Simulation summary

Compound; Space group; Theory; Result
Ag2AuSb; I4/mmm; r2SCAN; "mean Bader effective charge QB of Ag 0.11 e; mean Bader effective charge QB of Au -0.46 e; mean Bader effective charge QB of Sb 0.24 e"
C15H18Cl2O; C2; r2SCAN+rVV10; "mean Bader effective charge QB of C 0.08 e; mean Bader effective charge QB of H 0.03 e; mean Bader effective charge QB of O -1.14 e; mean Bader effective charge QB of Cl -0.25 e"
NbMoNi14; P4/mmm; r2SCAN; "mean Bader effective charge QB of Nb 1.29 e; mean Bader effective charge QB of Mo 0.79 e; mean Bader effective charge QB of Ni -0.15 e"
PbMnO3; C2/c; r2SCAN+U; "mean Bader effective charge QB of Pb 1.47 e; mean Bader effective charge QB of Mn 1.98 e; mean Bader effective charge QB of O -1.15 e"
Ca2InGa; Fm-3m; r2SCAN; "mean Bader effective charge QB of Ca 1.30 e; mean Bader effective charge QB of In -1.34 e; mean Bader effective charge QB of Ga -1.27 e"
Hf4Bi2SbAs; P-3m1; r2SCAN; "mean Bader effective charge QB of Hf 1.50 e; mean Bader effective charge QB of Bi -1.26 e; mean Bader effective charge QB of Sb -1.62 e; mean Bader effective charge QB of As -1.88 e"
KAmO4; C2/c; r2SCAN; "mean Bader effective charge QB of K 0.88 e; mean Bader effective charge QB of Am 2.63 e; mean Bader effective charge QB of O -0.88 e"
Hf5Zn; P4/mmm; r2SCAN; "mean Bader effective charge QB of Hf 0.23 e; mean Bader effective charge QB of Zn -1.16 e"
Ca2AgZn5; Cmcm; r2SCAN; "mean Bader effective charge QB of Ca 1.39 e; mean Bader effective charge QB of Ag -0.99 e; mean Bader effective charge QB of Zn -0.36 e"
BaIr2Ge2; P21/c; r2SCAN; "mean Bader effective charge QB of Ba 1.35 e; mean Bader effective charge QB of Ir -0.95 e; mean Bader effective charge QB of Ge 0.27 e"
Au2Zn7; P-3m1; r2SCAN; "mean Bader effective charge QB of Au -0.94 e; mean Bader effective charge QB of Zn 0.27 e"
AgPdF4; C2/c; r2SCAN; "mean Bader effective charge QB of Ag 0.90 e; mean Bader effective charge QB of Pd 1.57 e; mean Bader effective charge QB of F -0.62 e"
HoWC2; Pnma; r2SCAN; "mean Bader effective charge QB of Ho 1.75 e; mean Bader effective charge QB of W 1.61 e; mean Bader effective charge QB of C -1.68 e"
La4AuO7; C2/m; r2SCAN; "mean Bader effective charge QB of La 2.11 e; mean Bader effective charge QB of Au 0.67 e; mean Bader effective charge QB of O -1.30 e"
NaHg2O2Cl; P6222; r2SCAN; "mean Bader effective charge QB of Na 0.89 e; mean Bader effective charge QB of Hg 0.93 e; mean Bader effective charge QB of O -1.02 e; mean Bader effective charge QB of Cl -0.72 e"
Tl4CeSe4; C2/m; r2SCAN+rVV10; "mean Bader effective charge QB of Tl 0.49 e; mean Bader effective charge QB of Ce 1.83 e; mean Bader effective charge QB of Se -0.95 e"
CaLa3Mg4; Pmmm; r2SCAN; "mean Bader effective charge QB of Ca 1.21 e; mean Bader effective charge QB of La 0.63 e; mean Bader effective charge QB of Mg -0.77 e"
Hf3TiAs2P2; P3m1; r2SCAN; "mean Bader effective charge QB of Hf 1.73 e; mean Bader effective charge QB of Ti 1.48 e; mean Bader effective charge QB of As -1.46 e; mean Bader effective charge QB of P -1.87 e"
Y4GaSbS9; Aea2; r2SCAN; "mean Bader effective charge QB of Y 2.05 e; mean Bader effective charge QB of Ga 1.34 e; mean Bader effective charge QB of Sb 1.23 e; mean Bader effective charge QB of S -1.20 e"
Pd3Au2Zn; Cmmm; r2SCAN; "mean Bader effective charge QB of Pd -0.08 e; mean Bader effective charge QB of Au -0.16 e; mean Bader effective charge QB of Zn 0.56 e"
Cs2K2PuO6; C2/m; r2SCAN; "mean Bader effective charge QB of Cs 0.86 e; mean Bader effective charge QB of K 0.85 e; mean Bader effective charge QB of Pu 2.78 e; mean Bader effective charge QB of O -1.03 e"
La2Al2I; P63/mmc; r2SCAN+rVV10; "mean Bader effective charge QB of La 1.29 e; mean Bader effective charge QB of Al -0.86 e; mean Bader effective charge QB of I -0.87 e"
Ni2BiTe; Pbcm; r2SCAN; "mean Bader effective charge QB of Ni -0.05 e; mean Bader effective charge QB of Bi 0.21 e; mean Bader effective charge QB of Te -0.12 e"
RbOH; Cmc21; r2SCAN; "mean Bader effective charge QB of Rb 0.84 e; mean Bader effective charge QB of O -1.37 e; mean Bader effective charge QB of H 0.53 e"